Crystal, Symmetry, Case, experimental value, Functional, Remark, Result
Pb2ThSi2O8, #166, -, -, r2SCAN, -, electronic permittivity 4.50
Ba4Bi2O, #139, -, -, HSE06 with spin-orbit coupling, -, band gap by HSE06 with spin-orbit coupling 0.52 eV; inversion energy by HSE06 (negative if inverted) 0.52 eV; topological band gap by HSE06 0.00 eV
FeMo2S4, C2/c, -, -, r2SCANh, -, band gap by r2SCANh 1.03 eV; excess of the least direct gap over the band gap by r2SCANh 0.03 eV
ZnIn2S4, P21/m, -, -, r2SCAN, -, formation energy -0.83 eV per atom
NaSr2Sn3, #63, -, -, "r2SCAN+rVV10, from the Fermi surface", -, mean plasma frequency 2.36 eV
La3ThO, Pm-3m, no spin, -, r2SCAN, -, computed band gap 0.00 eV
Ca4SbBr5, C2/m, -, -, r2SCAN+rVV10, -, formation energy -2.03 eV per atom
Cu2HgSiTe4, #111, -, -, r2SCAN with spin-orbit coupling, -, inversion energy by r2SCAN (negative if inverted) 0.00 eV
Ga2SeS, #156, -, -, r2SCAN+D4, -, computed band gap 1.62 eV
MoO3·H2O, #5, -, H2MoO4 (phase not stated): density 3.112 g/cm³, r2SCAN+rVV10, -, density 3.70 g/cm³; energy above competing phases 12 meV/atom; cohesive energy 4.79 eV/atom
LaYRu4, F-43m, -, -, r2SCAN, the magnetic order is undecided, magnetic moment 0.09 μB per atom
BrCl, P3121, -, -, HSE06, -, computed band gap 2.52 eV
K2GaPb6, P-3m1, -, -, r2SCAN, -, density 7.90 g/cm³; energy above competing phases 38 meV/atom; cohesive energy 2.55 eV/atom; states at Fermi level 0.36 per eV per atom
beta-tellurium trioxide, -, -, -, "a calculation of effective masses (r2SCAN on HSE06's structure, without spin-orbit coupling)", -, "hole mass in the lightest direction 2.58 mₑ; hole mass in the heaviest direction 4.51 mₑ; holes' distance to the next band at their edge 0.06 eV; electrons' least distance to the next band, among the states near their edge 5.00 eV; holes' least distance to the next band, among the states near their edge 0.00 eV"
CuAlCl4, Pna21, -, -, r2SCAN+rVV10, -, magnetic moment 0.00 μB per atom
La3H2S2, #166, -, -, r2SCAN, -, computed band gap 0.00 eV
CuInGe2P4, #82, -, -, HSE06, -, computed least direct gap 1.61 eV
Mg2RhPt, #225, -, -, PBEsol, -, density 9.68 g/cm³; states at Fermi level 0.35 per eV per atom
SrMg2Ag3, #65, -, -, r2SCAN, -, computed band gap 0.00 eV
NaAgAu2, #123, -, -, r2SCAN, -, density 12.22 g/cm³; cohesive energy 2.88 eV/atom; states at Fermi level 0.263 per eV per atom
LiAgB2, #160, -, -, PBEsol, -, resistivity at 300 K of a square wire 8 nm wide 28.7 μΩ cm
KCa4(BO3)3, #40, -, -, PBEsol, -, density 3.19 g/cm³
Hf2Al, #140, -, -, "r2SCAN+rVV10, from the Fermi surface", -, mean plasma frequency 3.65 eV
K2MnAsCl, #129, -, -, r2SCAN+rVV10, -, "holes' distance to the next band at their edge 0.00 eV; electrons' least distance to the next band, among the states near their edge 0.44 eV; holes' least distance to the next band, among the states near their edge 0.00 eV; distance from the electrons' edge to the other spin's 0.00 eV; distance from the holes' edge to the other spin's 0.00 eV"